DFT results

We ran r²SCAN on Ba₄SrSn₃O₁₂ (Im-3m, no. 229) and found that its a-axis lattice constant is 8.545 Å.

We ran r²SCAN on VRh (P2/m, no. 10) and found that its a-axis lattice constant is 4.488 Å, its unit-cell edge length b is 2.758 Å, its c-axis lattice parameter is 6.547 Å, its density is 9.503 g/cm³, its mean distance to the closest neighbouring atom is 2.535 Å and its cell angle beta (conventional cell) is 95.63 deg.

When Pd substituting for Cu (5-fold site) in LaCu2SnSb (Cmme) (1 in 12) is calculated with r²SCAN, the a-axis lattice constant is 6.291 Å, the unit-cell edge length b is 6.339 Å, the c-axis lattice parameter is 10.84 Å, the average bond length at the dopant site (5 nearest neighbors) is 2.679 Å and the per-atom volume change ΔV/V_0 is 0.451 %.

When a N_Se center in NaCl-type tin monoselenide (1/16 substitution) is calculated with r²SCAN (remark: doubtful: the cells may differ in a second way, such as a distortion that only some of them made, so their differences needn't come from the stated change), the a-axis lattice constant is 6.049 Å, the average bond length at the dopant site (6 nearest neighbors) is 2.886 Å and the per-atom volume change ΔV/V_0 is 1.033 %.